{"compound": "SrPd2Al2", "space_group": "I4/mmm", "system": "(001) surface", "method": "r2SCAN meta-GGA", "vacuum work function [eV]": 2.27}